Calculated properties

We ran r²SCAN+rVV10 on the reaction B-O + HCl → B-Cl + H-O of one molecule with one B-O bond in BSG (Si30B8O72, B:Si = 4:15) (lowest found in a search over such bonds) (remark: barely checked against measurements; the glass is a bond-switching model; probably about 0.2 eV too low, to judge by coupled cluster on molecules; the attacked bond doesn't fully break) and found that its transition state energy ETS (referenced to the free gas and pristine glass) is 0.42 eV.
When the reaction S-S + HBr → S-Br + H-S of one molecule with one S-S bond in amorphous phase of GeS2 (lowest found in a search over such bonds) is calculated with r²SCAN on r²SCAN+rVV10 geometries (remark: barely checked against measurements; a learned potential made the glass; probably about 0.2 eV too low, to judge by coupled cluster on molecules), the transition state energy ETS (referenced to the free gas and pristine glass) is 0.90 eV.
We ran PBE0-D3(BJ) on r²SCAN+rVV10 geometries on the reaction Si-N + HCl → Si-Cl + H-N of one molecule with one Si-N bond in amorphous phase of Hf2Si2O5N2 (at one 1.75 Å bond picked for a low transition state, with the attacked Si bonded to 2 O and 2 N, and the leaving N to 3 Si at angles of 110° and 120° to the bond) (remark: barely checked against measurements; a learned potential made the glass; other bonds change too; probably about 0.2 eV too low, to judge by coupled cluster on molecules; the search is unsure in glasses with a metal; the attacked bond doesn't fully break; a higher saddle may lie on the way) and found that its transition state energy ETS (referenced to the free gas and pristine glass) is 1.34 eV.
When the reaction Si-O + H2S → Si-SH + H-O of one molecule with one Si-O bond in organosilicate glass (SiCOH) with one methyl group to three Si (modelled as Si30C10O55H30) (at one 1.62 Å bond picked as typical, with the attacked Si bonded to 4 O, and the leaving O to 2 Si at an angle of 137° to the bond) is calculated with r²SCAN+rVV10 (remark: barely checked against measurements; the glass is a bond-switching model; probably about 0.2 eV too low, to judge by coupled cluster on molecules; the attacked bond doesn't fully break), the transition state energy ETS (referenced to the free gas and pristine glass) is 1.84 eV and the ΔE‡ relative to the molecule's lowest minimum beside the bond is 1.93 eV.